DFT results

1. (0 0 1) n = 2 Ruddlesden–Popper Sr3Ti2O7 surface, terminated by O over Sr: r2SCAN Δz of surface O (positive away from the slab center) -0.01 angstrom
2. zinc-blende ZnSe [F-43m], Li on Zn's site next to N on Se's site: HSE06 (remark: the host may rearrange around Li_Zn–N_Se(+1); shallow levels aren't counted) maximum stable charge 1 e
3. chalcopyrite BeGeP2, germanium interstitial (Ge_i): r²SCAN with HSE06 band edges (remark: further charges may be stable) N_unpaired (q = +3) 1, N_unpaired (q = +2) 0.00, N_unpaired (q = 0) 0.00
4. InGa7As8 (indium gallium arsenide) [F-43m, No. 216], gallium vacancy (VGa), site 24g at 0.0 0.25 0.25, in the growth that favours it most: r²SCAN with HSE06 band edges formation energy (charge +1, Fermi level at VBM) 1.97 eV, formation energy (charge 0, Fermi level at VBM) 2.57 eV, formation energy (charge -2, Fermi level at VBM) 3.57 eV, formation energy (charge -3, Fermi level at VBM) 4.28 eV
5. La3Gd5O12 (lanthanum gadolinium oxide) [I2_12_12_1, No. 24], (0 1 1) facet, terminated by O over GdO2 and 2 La, from the bulk band edges: r2SCAN electron affinity χ 0.50 eV
6. BaZn2(AsO4)2 [P2_1/c, No. 14], aluminum-on-zinc substitution (AlZn), site 4e at 0.08 0.69 0.06, in the growth that favours it most: r²SCAN with HSE06 band edges ΔHf (EF = E_VBM + Eg/2) -0.34 eV
7. chalcopyrite ZnSnP2 [I-42d], (001) surface, ending in half a plane of P over ZnSn, from the bulk band edges: HSE06 electron affinity χ 3.97 eV [observed: ZnSnP2 (chalcopyrite, I-42d): electron affinity = 4.25 eV]
8. LaBiCu2O2S2 [P4mm], Mg on La's site, in the growth that favours it most: r²SCAN with HSE06 band edges ΔHf (EF = E_VBM + Eg/2) 0.58 eV
9. (0 1 1) Ba3Si2B6O16 surface [P-1, No. 2], terminated by O over BO2: r2SCAN energy of occupied surface states above the valence band maximum 0.33 eV, unoccupied surface-state position below the conduction band edge 0.27 eV, isotropic surface stress f (tensile positive) 0.5 N/m
10. Sr2GaSiP [P21/m], Ga vacancy, in the growth that favours it most: r²SCAN+rVV10 with HSE06 band edges formation energy (charge +2, Fermi level at VBM) 0.57 eV, formation energy (charge +1, Fermi level at VBM) 0.27 eV, formation energy (charge 0, Fermi level at VBM) 0.70 eV
11. AgMg2GaS4 (silver magnesium gallium sulfide) [I-42m, No. 121], (0 0 1) facet, terminated by half a plane of Mg over 2 S: r2SCAN surface energy 0.88 J m-2
12. Zn0.75Cd0.25GeAs2 [I-42d, No. 122], substitutionally disordered alloy: HSE06 calculated band gap bowing parameter 0.25 eV